ZrB2 (P6/mmm), dissolved Os, rich limits set by the pure elements or spontaneous vacancies, ignoring other compounds
functional: DFT-r2SCAN
remark: this method missed its lab check; may not be converged with the cell's size; this route is in doubt
activation energy for Zr-vacancy-mediated diffusion at equilibrium under Zr-rich conditions, referenced to the most stable site: 10.09 eV
activation energy for Zr-vacancy-mediated diffusion at equilibrium under B-rich conditions, referenced to the most stable site: 6.33 eV